Computed values

When a tetragonal P4mm BaTiO3(001) ferroelectric capacitor with Pt(001) electrodes under short-circuit boundary conditions (17 cation planes thick, ending in BaO, fcc Pt strained to fit the film, abrupt single-domain model, at the interface that the polarization points away from) is calculated with r²SCAN+rVV10 (remark: not checked against measurements), the areal density of contacts from the film's O to the electrode's Pt is 6.4 per nm², the shortest length of contacts from the film's O to the electrode's Pt is 2.09 Å, the mean length of contacts from the film's O to the electrode's Pt is 2.09 Å, the areal density of contacts from the film's Ba to the electrode's Pt is 31.8 per nm², the shortest length of contacts from the film's Ba to the electrode's Pt is 2.89 Å and the mean length of contacts from the film's Ba to the electrode's Pt is 3.56 Å.